First-principles data

r2SCAN run on triclinic Zn5Ga16Sn3SbAs23 (P1), (100) slab finished: surface energy γ = 0.69 J/m2
r2SCAN run on Lu6Pt7Cu (R-3), (21-30) surface finished: surface energy γ = 1.41 J/m2
r2SCAN+rVV10 run on cubic Mn6Ti8O25 (Pm-3m), (100) slab (remark: may be polar) finished: surface energy γ = 1.13 J/m2
r2SCAN run on AlTaN2 (P63/mmc), (0001) surface finished: surface energy γ = 3.09 J/m2
PBEsol run on K2Mo2O7 (P-1), (012) surface finished: surface energy γ = 0.23 J/m2
r2SCAN run on TlLuF6 (R-3), (01-12) surface (remark: may be polar) finished: surface energy γ = 1.15 J/m2
r2SCAN run on tetragonal V2FePd3 (P4/mmm), (001) slab finished: surface energy γ = 1.57 J/m2
r2SCAN run on Ca4IrGa12 (Im-3m), (411) surface finished: surface energy γ = 0.82 J/m2
r2SCAN run on Sc2ZrTaReOs3 (Pmm2), (021) surface finished: surface energy γ = 2.82 J/m2
r2SCAN+rVV10 run on orthorhombic Ge3AsTe4 (Imm2), (100) slab finished: surface energy γ = 0.32 J/m2
r2SCAN run on hexagonal ZrOsP (P-62m), (21-31) slab finished: surface energy γ = 2.05 J/m2
r2SCAN run on orthorhombic Ti2BN (Pmma), (011) slab finished: surface energy γ = 2.90 J/m2
r2SCAN+rVV10 run on HfSe2S (P21/m), (001) surface finished: surface energy γ = 0.18 J/m2
r2SCAN run on monoclinic Ba2SrIn2O6 (C2/m), (10-1) slab finished: surface energy γ = 0.71 J/m2
r2SCAN run on LaCoAl (Pnma), (112) surface (remark: perhaps lowered by a distortion) finished: surface energy γ = 0.93 J/m2
r2SCAN run on cubic La5Y3O12 (I2_13), (321) slab finished: surface energy γ = 1.27 J/m2
r2SCAN run on Ti2CoAl3 (P-4m2), (001) surface finished: surface energy γ = 1.67 J/m2
r2SCAN run on triclinic FeGeSi30 (P1), (2-11) slab, spin polarisation off (remark: perhaps lowered by a distortion) finished: surface energy γ = 1.52 J/m2
r2SCAN+rVV10 run on triclinic Li3Zn4In2AlS10 (P1), (301) slab (remark: may be polar) finished: surface energy γ = 0.76 J/m2
r2SCAN+rVV10 run on Gd2YO3ClF2 (P4/nmm), (001) surface finished: surface energy γ = 0.31 J/m2
r2SCAN run on triclinic Sr4La5In5Ta2O24 (P1), (01-1) slab finished: surface energy γ = 1.12 J/m2
r2SCAN run on CoTa3Se6 (P6322), (0001) surface finished: surface energy γ = 0.43 J/m2
r2SCAN+rVV10 run on hexagonal Sc6RuTe2 (P-62m), (10-10) slab finished: surface energy γ = 0.91 J/m2
r2SCAN run on Y4PtS2 (Cmcm), (011) surface finished: surface energy γ = 0.90 J/m2